Computed values

With HISS, we obtain for substitutional C on the Si site with added H near the SiO$_{2}$/4H-SiC{0001} interface (1.4 Å deep in 4H-SiC, interface 2, C-face (000$\bar{1}$) 4H-SiC/SiO$_{2}$) (remark: one site in one model; a metastable level in HSE06; includes a wider rearrangement of the stack; its depth differs with its charge; the same calculation in HSE06 missed its lab check) a +3/+2 CTL referenced to the 4H-SiC VBM of 1.38 eV.
Calculations on V_C near the Al$_{2}$O$_{3}$/4H-SiC(0001) interface (5.9 Å into 4H-SiC from interface 2 (C face, (000$\bar{1}$), 4H-SiC/Al$_{2}$O$_{3}$), site bonded to 4 Si) with DFT-HSE06 (remark: one site in one model; a metastable level; this method missed its lab check) yield a 0/-1 CTL referenced to the 4H-SiC VBM of 2.85 eV, an E$_{C}$ − ε(0/-1) of 4H-SiC of 0.28 eV, a (0/-1) charge transition level above the VBM of amorphous Al$_{2}$O$_{3}$ of 5.42 eV, a (0/-1) charge transition level below the CBM of amorphous Al$_{2}$O$_{3}$ of 0.02 eV, a -1/-2 CTL referenced to the 4H-SiC VBM of 2.78 eV and an E$_{C}$ − ε(-1/-2) of 4H-SiC of 0.35 eV.